{"formula": "a-InGaZnO (In:Ga:Zn = 2:1:1)", "case": "Ga atom (bonded to 4 O at 1.81 to 1.95 Å) (the lower in coupling of 2 such), quenched sample no. 8, free of defects", "xc": "HSE06 on r2SCAN geometries", "remark": "such values missed their lab check; a learned potential made the glass", "NQCC C_Q for Ga-71 [MHz]": 16.1}
{"formula": "CH3CH2OH* → CH3CH2O* + H* on Ru(0001) with 3.1 Me-amd per nm²", "case": "1.59 nm² cell, Me-amd: N,N'-dimethylacetamidinate", "xc": "r2SCAN+rVV10//rev-vdW-DF2", "remark": "the same calculation in rev-vdW-DF2 missed its lab check on clean surfaces' barriers; it binds differently on the clean surface; the clean surface's cell may differ in width", "ΔE_a,app (covered − clean), with gas-phase reference states [eV]": 0.31}
{"formula": "am-HfO2 with a surface F concentration of 6.7 at./nm²", "case": "C atom (bonded to H, O and 2 C) of intact adsorbed iPrOH, adsorbate coverage of 0.84 per nm²", "xc": "PBEsol ΔSCF on r2SCAN+rVV10 geometries", "remark": "not checked against measurements; one small patch, and a learned potential made the glass; the surface is metastable, as it has a lower form; a bond of the surface opens", "C 1s ΔBE relative to C bonded to H, O and 2 C in gaseous isopropyl alcohol [eV]": 0.22}
{"formula": "a-InGaZnO (In:Ga:Zn = 1:4:1)", "case": "Zn atom (bonded to 5 O; 2.66 Å from the defect) at an O vacancy holding two H (charge +2; as one H on metal and a hydroxyl; the missing O was bonded to 3 Ga and 1 Zn; nearest metals Ga at 1.8 Å, Ga at 2.0 Å, Ga at 2.4 Å, Zn at 2.7 Å and Ga at 3.5 Å)", "xc": "HSE06 on r2SCAN geometries", "remark": "such values missed their lab check; a learned potential made the glass", "⁶⁷Zn quadrupolar coupling constant C_Q [MHz]": -30.0}